- PtNi3B2 (Fmm2): TPSS density of states within about 0.4 eV of the Fermi level 0.601 states/eV per atom
- AgPd9Pt2 (P4/mmm), neutral platinum monovacancy (VPt), 24-atom simulation cell: r2SCAN+rVV10 density of states within about 0.4 eV of the Fermi level 1.404 states/eV per atom
- GaNi3La2Ge4 (P-4m2), neutral germanium self-interstitial (Ge_i), 30-atom simulation cell: r2SCAN meta-GGA density of states within about 0.4 eV of the Fermi level 0.370 states/eV per atom
- Ga3Sc4Ge (Pmm2), neutral scandium-on-gallium antisite defect (ScGa) (site 1 of 3), 32-atom simulation cell: HSE06 hybrid DFT density of states within about 0.4 eV of the Fermi level 0.534 states/eV per atom
- AuLaSi (P63/mmc), neutral lanthanum self-interstitial (La_i), 24-atom simulation cell: HSE03 density of states within about 0.4 eV of the Fermi level 0.405 states/eV per atom
- Bi2ZrHf3P2 (P3m1), tantalum on the zirconium site (TaZr), 1 out of 4: r2SCAN+SOC density of states within about 0.4 eV of the Fermi level 0.260 states/eV per atom
- Al2Hf2Si2C5 (R3m): HSE06 hybrid DFT density of states within about 0.4 eV of the Fermi level 0.113 states/eV per atom
- ordered Ge0.5Si4.5C (Pmm2), phosphorus on the silicon site (PSi) (site 2 of 9), 1 out of 36: DFT-LDA density of states within about 0.4 eV of the Fermi level 0.114 states/eV per atom